First-principles data

At the RPBE level, a 2D sheet of Nb$_5$S$_8$ (+0.8% in-plane biaxial strain) shows a vacuum work function of 5.86 eV.
At the DFT-LDA level, a 2D sheet of NiTe shows a vacuum work function of 4.65 eV.
At the revPBE level, a sheet of FeCl2 shows a vacuum work function of 5.22 eV.
According to GGA-PBE, a sheet of TaSe2 (+0.75% uniaxial strain along a shortest lattice vector) has a vacuum work function of 5.39 eV.
According to GGA-PBEsol, a sheet of TiOCl (on the lattice of VOCl) has a vacuum work function of 5.19 eV.
At the GGA-PBEsol level, a 2D sheet of Ge$_2$P$_2$Te (+2.4% in-plane biaxial strain) shows a vacuum work function of 5.02 eV.
According to GGA-PBEsol, a 2D sheet of HfSnSe$_2$Te$_2$ (+2.4% in-plane biaxial strain) has a vacuum work function of 5.77 eV.
At the MS2 level, a two-dimensional crystal of HfSnTe4 shows a vacuum work function of 5.38 eV.
At the GGA-PBEsol level, a 2D sheet of TiPbSe$_2$Te$_2$ (remark: doubtful) shows a vacuum work function of 5.06 eV.
At the rev-vdW-DF2 level, a 2D sheet of TaMoTe$_4$ shows a vacuum work function of 4.96 eV.
At the DFT-LDA level, a 2D sheet of MoReS$_4$ shows a vacuum work function of 4.75 eV.
According to HSE03, a 2D sheet of TaInPBr (same cell size and shape as TaInPI) (remark: doubtful) has a vacuum work function of 3.84 eV.
At the r²SCAN level, a 2D sheet of PtTa$_2$S$_4$Se$_2$ (remark: doubtful) shows a vacuum work function of 5.34 eV.
According to GGA-PBEsol, a sheet of CuMgAsBr (remark: doubtful) has a vacuum work function of 5.39 eV.
At the r²SCAN level, a sheet of SnZrS2Te2 (-0.75% biaxial strain in its plane) (remark: doubtful) shows a vacuum work function of 5.13 eV.
At the DFT-LDA level, a sheet of ZrMoSe2Te2 (on the lattice of ZrVSe2Te2) (remark: doubtful) shows a vacuum work function of 4.85 eV.
According to GGA-PBE, a 2D sheet of GeSe$_2$ has a vacuum work function of 5.62 eV.
According to GGA-PBEsol, a sheet of Ga2SeTe2 has a vacuum work function of 4.54 eV.
According to WC, a 2D sheet of Hf$_4$S$_3$Te$_3$Se$_2$ (-2% in-plane biaxial strain) (remark: doubtful) has a vacuum work function of 5.07 eV.
According to GGA-PBE, a 2D sheet of WReS$_3$Se (remark: doubtful) has a vacuum work function of 4.43 eV.
According to GGA-PBEsol, a 2D sheet of C (+3% in-plane biaxial strain) (remark: doubtful) has a vacuum work function of 4.55 eV.
According to DFT-LDA, a 2D sheet of Sc$_2$SeTe$_2$ (remark: doubtful) has a vacuum work function of 5.28 eV.
According to GGA-PBE, a 2D sheet of TaWS$_2$Se$_2$ (remark: doubtful) has a vacuum work function of 5.71 eV.
According to r2SCAN+rVV10, a sheet of Mo2ReS3Se3 (-1.5% biaxial strain in its plane) (remark: doubtful) has a vacuum work function of 4.10 eV.